Simulation summary

transition-state theory on rev-vdW-DF2//r²SCAN+rVV10 predicts that the reaction F* + SiMe3(NMe2) → NMe2* + SiMe3F (SiMe3(NMe2) = (dimethylamino)trimethylsilane) on amorphous Al2O3 with 7.2 F per nm² (1.11 nm² cell, gas at 10 Pa) (remark: this method missed its lab check on sticking probabilities; one patch of a glass that a learned potential made; other bonds change too; the slab has a lower form) has an Arrhenius activation energy of the surface reaction starting from the adsorbed state at 250 °C of 1.77 eV, a log10[k(250 °C)/s⁻¹] for the adsorbed precursor state reacting of -3.7, a log10 kr (reverse reaction, kr in s⁻¹) at 250 °C of 7.6 and a log10 of the reactive sticking coefficient at 250 °C of -8.1.
transition-state theory on r²SCAN+rVV10 gives the reaction HfCp(OMe)3 → C8H13HfO3* + H* (by C-H scission; HfCp(OMe)3 = (cyclopentadienyl)trimethoxohafnium) at a full inhibitor layer of (dimethylamino)trimethylsilane (bound by SiMe3(NMe2) → SiC5H14N* + ½ H2; 1.9 per nm²) on clean (0001) facet of Ru (supercell area 1.57 nm², p_gas = 10 Pa) (remark: not checked against measurements; the inhibitors move aside, over an unknown barrier; with estimated vibrations) an Arrhenius activation energy of the surface reaction starting from the adsorbed state at 250 °C of 0.66 eV, a log10(A / s⁻¹) for the reaction from the adsorbed state at 250 °C of 8.4, a log10[k(250 °C)/s⁻¹] for the adsorbed precursor state reacting of 2.1, a log10 kr (reverse reaction, kr in s⁻¹) at 250 °C of 4.4 and a log10 of the reactive sticking coefficient at 250 °C of -13.6.
transition-state theory on HSE06-D3(BJ)//r²SCAN+rVV10 predicts that the reaction O-H* + Hf(OtBu)4 → O-Hf(OtBu)3* + tBuOH (Hf(OtBu)4 = tetrakis(tert-butoxo)hafnium) at a full inhibitor layer of (dimethylamino)trimethylsilane (bound by SiMe3(NMe2) + H* → SiC3H9* + C2H7N; 2.5 per nm²) on amorphous HfO2 with 6.7 OH per nm² (1.19 nm² cell, gas at 10 Pa) (remark: not checked against measurements; a surface atom is drawn up, over an unknown barrier; crowded by its periodic images; from a constrained structure, not a true saddle; one patch of a glass that a learned potential made; the top may be a constrained point on the way into the layer; with estimated vibrations) has an Arrhenius activation energy of the surface reaction starting from the adsorbed state at 250 °C of 1.43 eV and a log10[k(250 °C)/s⁻¹] for the adsorbed precursor state reacting of -5.0.
transition-state theory on r²SCAN+rVV10 predicts that the reaction O-H* + Ta(NMe2)5 → O-Ta(NMe2)4* + HNMe2 (Ta(NMe2)5 = pentakis(dimethylamido)tantalum) at a full inhibitor layer of acetic acid (bound by AcOH + OH* → C2H3O2* + H2O; 3.4 per nm²) on a-SiO2 with an OH site density of 4.1 sites/nm² (supercell area 1.45 nm², p_gas = 10 Pa) (remark: not checked against measurements; one patch of a glass that a learned potential made; the slab has a lower form; with estimated vibrations) has an Arrhenius activation energy of the surface reaction starting from the adsorbed state at 250 °C of 1.43 eV, a log10(A / s⁻¹) for the reaction from the adsorbed state at 250 °C of 13.1, a log10[k(250 °C)/s⁻¹] for the adsorbed precursor state reacting of -0.7 and a log10 of the reactive sticking coefficient at 250 °C of -16.7.